monoclinic HfO2, W-on-Hf substitution adjacent to a La-on-Hf substitution, ground-state configuration in each charge state
functional: hybrid DFT (HSE06)
remark: the supercell may bias an open shell's anisotropy; not checked against measurements
change in formation energy at a hydrostatic volume change of -1.5% (charge -1, Fermi level at the valence band top): 237 meV
change in formation energy at a hydrostatic volume change of +1.5% (charge -1, Fermi level at the valence band top): -226 meV
change in formation energy at -2% biaxial strain in the (001) plane (charge -1, Fermi level at the valence band top): 422 meV
change in formation energy at +2% biaxial strain in the (001) plane (charge -1, Fermi level at the valence band top): -445 meV
change in formation energy at -1% strain under uniaxial stress along [100] (charge -1, Fermi level at the valence band top): 110 meV
change in formation energy at +1% strain under uniaxial stress along [100] (charge -1, Fermi level at the valence band top): -115 meV

cubic diamond (C), Mo on a lattice site, ground-state configuration in each charge state
functional: hybrid DFT (HSE06)
change in formation energy at a hydrostatic volume change of -1.5% (charge -1, Fermi level at the valence band top): 635 meV
change in formation energy at a hydrostatic volume change of +1.5% (charge -1, Fermi level at the valence band top): -621 meV
change in formation energy at -2% biaxial strain in the (001) plane in the most favourable orientation (charge -1, Fermi level at the valence band top): 1217 meV
change in formation energy at +2% biaxial strain in the (001) plane in the most favourable orientation (charge -1, Fermi level at the valence band top): -1797 meV
change in formation energy at -1% strain under uniaxial stress along [110] in the most favourable orientation (charge -1, Fermi level at the valence band top): 278 meV
change in formation energy at +1% strain under uniaxial stress along [110] in the most favourable orientation (charge -1, Fermi level at the valence band top): -446 meV

diamond cubic Si (space group Fd-3m, cubic), Sb on a lattice site adjacent to Pt on a lattice site, ground-state configuration in each charge state
functional: hybrid DFT (HSE06)
remark: the spin is unsure
change in formation energy at a hydrostatic volume change of -1.5% (charge -1, Fermi level at the valence band top): 94 meV
change in formation energy at a hydrostatic volume change of +1.5% (charge -1, Fermi level at the valence band top): -94 meV
change in formation energy at -2% biaxial strain in the (001) plane in the most favourable orientation (charge -1, Fermi level at the valence band top): -110 meV
change in formation energy at +2% biaxial strain in the (001) plane in the most favourable orientation (charge -1, Fermi level at the valence band top): -604 meV
change in formation energy at -1% strain under uniaxial stress along [110] in the most favourable orientation (charge -1, Fermi level at the valence band top): -136 meV
change in formation energy at +1% strain under uniaxial stress along [110] in the most favourable orientation (charge -1, Fermi level at the valence band top): -151 meV

zinc-blende GaSb, missing Sb atom adjacent to a Be-on-Ga substitution, ground-state configuration in each charge state
functional: hybrid DFT (HSE06)
remark: not checked against measurements
change in formation energy at a hydrostatic volume change of -1.5% (charge +2, Fermi level at the valence band top): 81 meV
change in formation energy at a hydrostatic volume change of +1.5% (charge +2, Fermi level at the valence band top): -85 meV
change in formation energy at +2% biaxial strain in the (001) plane in the most favourable orientation (charge +2, Fermi level at the valence band top): 117 meV
change in formation energy at +1% strain under uniaxial stress along [110] in the most favourable orientation (charge +2, Fermi level at the valence band top): 28 meV

theta-Al2O3, missing O atom adjacent to a Ga-on-Al substitution, ground-state configuration in each charge state
functional: hybrid DFT (HSE06)
remark: not checked against measurements
change in formation energy at a hydrostatic volume change of -1.5% (charge 0): -5 meV
change in formation energy at a hydrostatic volume change of +1.5% (charge 0): -3 meV
change in formation energy at -2% biaxial strain in the (001) plane (charge 0): -91 meV
change in formation energy at +2% biaxial strain in the (001) plane (charge 0): 49 meV
change in formation energy at -1% strain under uniaxial stress along [100] (charge 0): 35 meV
change in formation energy at +1% strain under uniaxial stress along [100] (charge 0): -42 meV

bixbyite In2O3 (space group Ia-3, cubic), N-on-O substitution adjacent to a Ga-on-In substitution, ground-state configuration in each charge state
functional: hybrid DFT (HSE06)
remark: the supercell may bias an open shell's anisotropy; not checked against measurements
change in formation energy at a hydrostatic volume change of -1.5% (charge 0): -95 meV
change in formation energy at a hydrostatic volume change of +1.5% (charge 0): 89 meV
change in formation energy at -2% biaxial strain in the (001) plane in the most favourable orientation (charge 0): -209 meV
change in formation energy at +2% biaxial strain in the (001) plane in the most favourable orientation (charge 0): 52 meV
change in formation energy at -1% strain under uniaxial stress along [110] in the most favourable orientation (charge 0): -36 meV
change in formation energy at +1% strain under uniaxial stress along [110] in the most favourable orientation (charge 0): -9 meV

diamond-cubic Ge (space group Fd-3m), In on Ge's site next to interstitial F, in its lowest form at each charge
functional: hybrid DFT (HSE06)
change in formation energy at a hydrostatic volume change of -1.5% (charge 0): 179 meV
change in formation energy at a hydrostatic volume change of +1.5% (charge 0): -176 meV
change in formation energy at -2% biaxial strain in the (001) plane in the most favourable orientation (charge 0): 295 meV
change in formation energy at -1% strain under uniaxial stress along [110] in the most favourable orientation (charge 0): 51 meV

zinc-blende GeSi, W-on-Si substitution, ordered alloy, lowest-energy configuration for each charge state
functional: hybrid DFT (HSE06)
remark: not checked against measurements
change in formation energy at a hydrostatic volume change of -1.5% (charge 0): 60 meV
change in formation energy at a hydrostatic volume change of +1.5% (charge 0): -58 meV
change in formation energy at -2% biaxial strain in the (001) plane in the most favourable orientation (charge 0): 85 meV
change in formation energy at +2% biaxial strain in the (001) plane in the most favourable orientation (charge 0): -113 meV
change in formation energy at -1% strain under uniaxial stress along [110] in the most favourable orientation (charge 0): 22 meV
change in formation energy at +1% strain under uniaxial stress along [110] in the most favourable orientation (charge 0): -27 meV